Computed values

According to r2SCAN + transition-state theory, interstitial H in amorphous In-Ga-Sn-Zn oxide (In:Ga:Sn:Zn = 2:1:1:2) (145-atom sample no. 3) (remark: a learned potential made the glass; the activation energy is too high, to judge by measurements on In-Ga-Zn oxides) has an activation energy of the defect diffusion coefficient, charge +1, 100–400 °C of 0.91 eV and a log10 of the frequency factor D_0 for diffusion in cm²/s, charge +1, 100–400 °C of -1.9.